Simulation summary

When the gas-phase ligand exchange Al(CH3CH(CH3)O)(CH3)2 + BH3 → AlH(CH3CH(CH3)O)(CH3) + BH2CH3 is calculated with ωB97X-D3(BJ), the new Al–H bond length in the first product is 1.59 Å, the Mayer's bond order for the new aluminum-hydrogen bond in the first-listed product is 0.96, the Hirshfeld charge q(Al) in the first product is 0.58 e, the r_B–C (new bond in product 2) is 1.56 Å, the second-product Mayer bond order for the newly created B–C bond is 1.16 and the q_Hirshfeld(B) in product 2 is 0.18 e.

We ran ωB97X-D3(BJ) on gaseous AlH2(iBu)⁻ (doublet, anion of: dihydrido(isobutyl)aluminium) and found that its Al–H distance (center to ligand) is 1.645 Å, its Al–C distance (center to ligand) is 2.030 Å, its minimum bond angle θ(C–Al–H) is 109 deg, its widest angle at aluminum between Al–C and Al–H bonds is 110 deg and its angle H-Al-H is 111 deg.

When gaseous AlH(nPr)⁻ (singlet, anion of: hydrido(propyl)aluminium) is calculated with ωB97X-D3(BJ), the Al–H distance (center to ligand) is 1.698 Å, the Al–C distance (center to ligand) is 2.055 Å and the θ_C-Al-H is 95 deg.

When gaseous AlHMe⁻ (singlet, anion of: hydrido(methyl)aluminium) is calculated with ωB97X-D3(BJ), the Al–H distance (center to ligand) is 1.701 Å, the r(Al-C) is 2.052 Å and the θ_C-Al-H is 96 deg.

When the reactant complex of the gas-phase ligand exchange MoH2Cp2 + Al(CH3)2Cl → MoHCp2Cl + AlH(CH3)2 (singlet) is calculated with ωB97X-D3(BJ), the d(Al–H) for the bond formed by the reaction is 1.98 Å and the Mayer bond order (MBO) of the Al–H bond created during the reaction is 0.19.

We ran ωB97X-D3(BJ) on gaseous AlHMe (name: hydrido(methyl)aluminium) and found that its Al–H distance (center to ligand) is 1.605 Å, its r(Al-C) is 1.965 Å and its θ_C-Al-H is 117 deg.

We ran PBE0-D3(BJ) on gaseous AlH2F and found that its Al-H bond length (central atom to ligand) is 1.574 Å, its Al-F bond length (central atom to ligand) is 1.651 Å, its q(Al) of the central atom, IAO is 1.11 e and its atoms-in-molecules (AIM) charge of the central Al atom is 2.33 e.

We ran ωB97X-D3(BJ) on gas-phase ligand exchange between RhCl3 and AlH(CH3)2 to form RhHCl2 and Al(CH3)2Cl and found that its Al–H bond length (reacting bond, second reactant) is 1.59 Å, its Al-H Mayer BO (reacting bond, reactant 2) is 0.94 and its Hirshfeld charge on Al in the second reactant is 0.55 e.

We ran ωB97X-D3(BJ) on gaseous AlHBr⁻ (singlet, anion of: bromohydridoaluminium) and found that its r(Al-H) is 1.685 Å, its r(Al-Br) is 2.483 Å and its θ_Br-Al-H is 94 deg.

When gaseous AlHI2 (name: hydridodiiodoaluminium) is calculated with ωB97X-D3(BJ), the r(Al-H) is 1.564 Å, the Al–I distance (center to ligand) is 2.436 Å, the θ_H-Al-I is 121 deg and the angle I-Al-I is 118 deg.

We ran ωB97X-D3(BJ) on the transition state of the gas-phase ligand exchange SiHCl3 + Al(N(CH3)2)3 → SiCl3N(CH3)2 + AlH(N(CH3)2)2 (reaction path with 2S+1 = 1) and found that its incipient Al–H bond distance is 2.11 Å and its forming-bond Al-H Mayer BO is 0.16.

When gaseous AlH2(OEt)⁺ (doublet, cation of: ethoxodihydridoaluminium) is calculated with ωB97X-D3(BJ), the Al–H distance (center to ligand) is 1.556 Å, the r(Al-O) is 1.824 Å, the angle H-Al-H is 145 deg and the θ_H-Al-O is 108 deg.

When gaseous AlH2(NiPr2)⁻ (doublet, anion of: (diisopropylamido)dihydridoaluminium) is calculated with ωB97X-D3(BJ) (remark: the ion is at best metastable), the Al–H distance (center to ligand) is 1.636 Å, the r(Al-N) is 1.862 Å, the angle H-Al-H is 113 deg, the minimum bond angle θ(H–Al–N) is 108 deg and the widest angle at aluminum between Al–H and Al–N bonds is 110 deg.

We ran ωB97X-D3(BJ) on gaseous AlH(NH2) (name: amidohydridoaluminium) and found that its Al–H distance (center to ligand) is 1.601 Å, its r(Al-N) is 1.776 Å and its θ_H-Al-N is 116 deg.

When gaseous [AlH2(SMe)]2 is calculated with PBE0-D3(BJ), the Al-H bond length (central atom to ligand) is 1.585 Å, the Al-S bond length (central atom to ligand) is 2.354 Å, the q(Al) of the central atom, IAO is 0.55 e, the atoms-in-molecules (AIM) charge of the central Al atom is 2.26 e and the distance between the two central atoms is 3.151 Å.

When gaseous AlH3(NH3) is calculated with PBE0-D3(BJ), the Al-H bond length (central atom to ligand) is 1.601 Å, the Al-N bond length (central atom to ligand) is 2.060 Å, the q(Al) of the central atom, IAO is 0.54 e and the atoms-in-molecules (AIM) charge of the central Al atom is 2.27 e.

We ran ωB97X-D3(BJ) on the reactant adduct in the vapor-phase ligand-exchange step AlH(CH3)2 + AlI3 → Al(CH3)2I + AlHI2 (spin multiplicity 1) and found that its Al–H distance (bond broken in the reaction) is 1.58 Å, its aluminum-hydrogen bond order from Mayer analysis for the bond that the reaction breaks is 0.97, its Al–I distance (bond broken in the reaction) is 2.59 Å, its aluminum-iodine bond order from Mayer analysis for the bond that the reaction breaks is 0.75, its d(Al–I) for the bond formed by the reaction is 2.64 Å and its Mayer bond order (MBO) of the Al–I bond created during the reaction is 0.61.

We ran PBE0-D3(BJ) on gaseous AlH2(NCO) and found that its Al-H bond length (central atom to ligand) is 1.574 Å, its Al-N bond length (central atom to ligand) is 1.769 Å, its q(Al) of the central atom, IAO is 0.96 e and its atoms-in-molecules (AIM) charge of the central Al atom is 2.31 e.

When gaseous AlH2(NH2) (name: amidodihydridoaluminium) is calculated with ωB97X-D3(BJ), the Al–H distance (center to ligand) is 1.581 Å, the r(Al-N) is 1.769 Å, the angle H-Al-H is 124 deg and the θ_H-Al-N is 118 deg.

When the transition state of the gas-phase ligand exchange SiH2Cl2 + Al(N(CH3)2)3 → SiHCl2N(CH3)2 + AlH(N(CH3)2)2 (singlet path, step 2 of 2) is calculated with ωB97X-D3(BJ), the d(Al–H) for the bond formed by the reaction is 1.81 Å and the Mayer bond order (MBO) of the Al–H bond created during the reaction is 0.38.

When the transition state of the gas-phase ligand exchange SiH2I2 + AlCl3 → SiHClI2 + AlHCl2 (singlet path) is calculated with ωB97X-D3(BJ), the incipient Al–H bond distance is 1.61 Å and the forming-bond Al-H Mayer BO is 0.62.

When gaseous AlH2F⁻ (doublet, anion of: fluorodihydridoaluminium) is calculated with ωB97X-D3(BJ), the Al–H distance (center to ligand) is 1.636 Å, the r(Al-F) is 1.726 Å, the θ_F-Al-H is 109 deg and the angle H-Al-H is 112 deg.

We ran PBE0-D3(BJ) on gaseous AlH3 and found that its Al-H bond length (central atom to ligand) is 1.584 Å, its q(Al) of the central atom, IAO is 0.70 e and its atoms-in-molecules (AIM) charge of the central Al atom is 2.22 e.

When the reactant complex for gas-phase abstraction from AlH(CH3)2 by NH2 to give Al(CH3)2 and NH3 (S = 1/2) is calculated with ωB97X-D3(BJ), the Al–H distance (bond broken in the reaction) is 1.76 Å, the aluminum-hydrogen bond order from Mayer analysis for the bond that the reaction breaks is 0.55, the d(N–H) for the bond formed by the reaction is 2.03 Å and the Mayer bond order (MBO) of the N–H bond created during the reaction is 0.22.